Simulation summary

L12 Ni₃Si(211), no spin | r²SCAN | electron work function: 4.8 eV
Hf₂SnB(101̄0) in P6₃/mmc | r²SCAN | electron work function: 4.1 eV
VPt(201) in P4/mmm | r²SCAN | electron work function: 4.5 eV
Lu₂Co₂P₂N(001) in C2/m | r²SCAN | electron work function: 3.5 eV
FeRh₂Cd(110) in P4/mmm | r²SCAN | electron work function: 4.6 eV
LiSrPd₂As₂(011̄1) in P3̄m1 | r²SCAN | electron work function: 3.4 eV
MgAuIn in P-62m, (30-32) surface | r2SCAN+rVV10 | electron work function: 4.0 eV
LaPdSb(101̄3) in P6₃/mmc | r²SCAN | electron work function: 2.7 eV
Cu₄Au₅(301) in I4/mmm | r²SCAN | electron work function: 5.0 eV
Ti6ON2 in Pnnm, (103) surface | r2SCAN+rVV10 | electron work function: 3.2 eV
Pd16B3 in C2/c, (100) surface | r²SCAN | electron work function: 4.8 eV
Li2B in Cmcm, (010) surface | r²SCAN | electron work function: 3.8 eV